Computed values

Within r2SCAN, the (010) surface of CoAu5In4 [Cm] (6.6 Å film) (remark: doubtful) is found to have a work function of 4.42 eV. Within PBEsol, the (11-20) surface of CeTi2O6 [P-31m] (7.6 Å film) is found to have an ionization potential of 6.85 eV. rhombohedral PtU(11-20) surface [R-3m] (d_slab = 5.7 Å) was studied in LDA, where its net moment equals 0.64 μB per atom. Neutral antisite P on the Li sublattice in β-FeLiPO4 (28 atoms per supercell) was studied in TM, where its net spin moment of the cell equals 16 μB and its largest spin moment on one atom equals 3.614 μB.